First-principles data

1. hexagonal Be1 Na1 P1 (11-20) surface (P-6m2), 9.1 Å film: DFT (PBEsol) calculated smallest direct gap 1.069 eV
2. orthorhombic Mg2 S2 Se1 Zn1 (110) surface (Cmc2<sub>1</sub>), 18.0 Å film: vdW-DF-cx ionization energy 6.39 eV